First-principles data

Calculations on the reaction Si-H* + InMe3 → Si-InMe2* + CH4 (ligand exchange on a hydrogen-ended surface) on 4H-SiC(0001) with one H adatom on each top-layer Si (cell area 0.98 nm²) with transition-state theory on rev-vdW-DF2//r2SCAN+rVV10 (remark: not checked against measurements; on the hexagonally stacked one of this polytype's two terraces) yield a log10 surface reaction rate constant (s⁻¹, from the adsorbed state, 300 °C) of -1.5 and a log10 surface reaction rate constant (s⁻¹, from the adsorbed state, 400 °C) of 0.5.
Calculations on the reaction Ta-N-H* + TaCl5 → Ta-N-TaCl4* + HCl (next cycle's ligand exchange; following N-H* + TaCl5 → N-TaCl4* + HCl and then N-TaCl4* + NH3 → N-TaCl3(NH2)* + HCl and then N-TaCl3(NH2)* + NH3 → N-TaCl2(NH2)2* + HCl and then N-TaCl2(NH2)2* + NH3 → N-TaCl(NH2)3* + HCl and then N-TaCl(NH2)3* + NH3 → N-Ta(NH2)4* + HCl; the grafted Ta is bonded to one NH of the surface) on β-Si3N4(0001) slab with 6.0 NH2 and 6.0 NH surface sites per nm² (cell area 1.50 nm²) with transition-state theory on HSE06-D3(BJ)//r2SCAN+rVV10 with a ωB97M-V cluster correction (remark: r2SCAN+rVV10 missed its lab check on barriers; a lower path may exist; the products lie above the transition state; the saddle may be that of another motion) yield a log10 surface reaction rate constant (s⁻¹, from the adsorbed state, 100 °C) of 6.5, a log10 surface reaction rate constant (s⁻¹, from the adsorbed state, 200 °C) of 8.0, a log10 surface reaction rate constant (s⁻¹, from the adsorbed state, 300 °C) of 8.9 and a log10 surface reaction rate constant (s⁻¹, from the adsorbed state, 400 °C) of 9.6.
With transition-state theory on r2SCAN+rVV10, we obtain for the reaction SiH3(NiPr2) → SiH3* + NiPr2* (dissociative adsorption) on clean buckled-dimer Ge(100)-p(2×2) (1.28 nm² supercell) (remark: this method missed its lab check on barriers) a log10 k_ads→TS (k in s⁻¹) at 100 °C of 3.6, a log10 k_ads→TS (k in s⁻¹) at 200 °C of 5.4, a log10 k_ads→TS (k in s⁻¹) at 300 °C of 6.6 and a log10 k_ads→TS (k in s⁻¹) at 400 °C of 7.5.
With transition-state theory on rev-vdW-DF2//r2SCAN+rVV10, we obtain for the reaction SiCl4(g) → SiCl3* + Cl* (dissociative adsorption) at neighbouring atoms of two dimers in one row (bare Si and bare Si) on otherwise H-terminated Si(001)-(2×1) (2.36 nm² supercell) (remark: r2SCAN+rVV10 missed its lab check on barriers) a log10 k_ads→TS (k in s⁻¹) at 800 °C of 11.4 and a log10 k_ads→TS (k in s⁻¹) at 1000 °C of 11.5.
Calculations on the reaction O-H* + AlCl3 → O-AlCl2* + HCl (first ligand exchange) on hydroxylated anatase TiO2(001), with 4.7 terminal OH per nm² (1.28 nm² cell) with transition-state theory on r2SCAN+rVV10 (remark: this method missed its lab check on barriers) yield a log10 k_ads→TS (k in s⁻¹) at 100 °C of 2.9, a log10 k_ads→TS (k in s⁻¹) at 200 °C of 4.9, a log10 k_ads→TS (k in s⁻¹) at 300 °C of 6.2 and a log10 k_ads→TS (k in s⁻¹) at 400 °C of 7.1.
With transition-state theory on rev-vdW-DF2//r2SCAN+rVV10, we obtain for the etch step (*O)3Si(OH) + HF(g) → (*O)2SiF(OH) + *OH (HF breaking the Si-O back bond) on amorphous SiO2 with 1.4 free OH per nm² (at the Si that starts bonded to O at 1.62, O at 1.63, O at 1.65 and O at 1.66 Å, whose 1.66 Å bond breaks, 1.45 nm² cell) (remark: r2SCAN+rVV10 missed its lab check on barriers; one patch of a glass that a learned potential made; one site of one small amorphous model; the surface is metastable, as it has a lower form) a log10 of the elementary-step rate constant in s⁻¹ from the adsorbed state at T = 25 °C of 0.1, a log10 of the elementary-step rate constant in s⁻¹ from the adsorbed state at T = 250 °C of 5.1 and a log10 of the elementary-step rate constant in s⁻¹ from the adsorbed state at T = 600 °C of 7.7.
Calculations on the ligand transfer F* + Sn(CH3)4 → CH3* + SnF(CH3)3, which hands CH3 to a top Hf atom (originally bonded to 6 F) on HfF4(100) facet (1.52 nm² supercell) with transition-state theory on r2SCAN+rVV10 (remark: this method missed its lab check on barriers; the products lie above the transition state) yield a log10 k_ads→TS (s⁻¹) at 150 °C, adsorbed state as reactant of 5.7, a log10 k_ads→TS (s⁻¹) at 250 °C, adsorbed state as reactant of 6.8 and a log10 k_ads→TS (s⁻¹) at 350 °C, adsorbed state as reactant of 7.5.
With transition-state theory on r2SCAN+rVV10, we obtain for the reaction Cl* + SiH3* → SiH3Cl (ligand's removal by a reducing agent's fragment; following SiH3Cl → SiH3* + Cl*; the grafted Si is bonded to one Al of the surface) on adsorbate-free Al(111) (1.10 nm² supercell) (remark: not checked against measurements) a log10 k (k in s⁻¹) at 100 °C of -3.6, a log10 k (k in s⁻¹) at 200 °C of -0.3, a log10 k (k in s⁻¹) at 300 °C of 1.8 and a log10 k (k in s⁻¹) at 400 °C of 3.3.